## gaseous SiHBr2I, name: dibromoiodosilane
binary-encounter-Bethe (BEB) theory on Hartree-Fock orbitals with an ωB97M-V threshold results
remark: this method missed its lab check
total electron ionization (EI) cross-section maximum: 15.8 Å²